DFT results

r²SCAN+D3(BJ)-ATM run on BaTl2Te4 (P4/nbm, #125) finished: E_form = -0.7 eV/atom